Calculated properties

Compound, Space group, Case, Functional, Remark, Result
(110) ordered Mg0.5Zn0.5Te surface, #122, 20.0 Å thin film, MS-PBEl, -, ionization potential (IP) 5.54 eV
OsSbTe, #14, "osmium-site ruthenium (RuOs), 1/16 substitution", AM05, doubtful: it includes the strain energy of another functional's geometry, substitution energy E_sub -0.70 eV
SrRh2, #194, "rhodium-site silver (AgRh) (site 1 of 2), 12.5% Ag-doped", LAK, -, DOS near EF (about ±0.4 eV) 0.873 states/eV per atom
Ti4CoAg, #123, -, DFT (LDA), -, magnetization M 0.00 μB per atom
(101) Fe5Co3Pd2 surface, #123, 10.8 Å thin film, DFT-PBEsol, -, average nearest-neighbor distance ⟨dNN⟩ 2.420 Å; film thickness (nucleus to nucleus) 10.44 Å; smallest interatomic separation 2.320 Å
L12 TaIr3, Pm-3m, "Fe substituting for Ir, 1 in 24", rev-vdW-DF2, doubtful: it includes the strain energy of another functional's geometry, substitution energy E_sub 0.81 eV
Zr3Ti3Ge2Si, #189, -, HISS, -, DOS near EF (about ±0.2 eV) 0.422 states/eV per atom
Eu2CoS2Te2O14, #2, -, DFT (r2SCAN), doubtful, largest local spin magnetic moment μ_spin 6.242 Bohr magnetons
monoclinic Nb6C5, C2/m, "Na substituting for Nb (site 1 of 2), 1 in 18", hybrid DFT (HSE06), -, substitution energy E_sub 4.06 eV
ordered Zn0.75Cd0.25O2, #148, -, DD-r²SCANH, -, calculated bandgap energy 5.07 eV
Ag3Cu3P2S8, #1, "silver-site lead (PbAg) (site 3 of 3), 1/6 substitution", r²SCAN+rVV10, -, total spin magnetic moment of the cell 1 Bohr magnetons; largest local spin magnetic moment μ_spin 0.201 Bohr magnetons
Li2AlGaTeSe3, P1, -, DFT-PBEsol, -, crystal density 4.003 g/cm3; average nearest-neighbor distance ⟨dNN⟩ 2.466 Å; a-axis length 6.867 Å; unit cell dimension b 6.994 Å; lattice constant c 8.484 Å; mean separation ⟨d⟩ between tellurium and its 4 closest neighbors 2.667 Å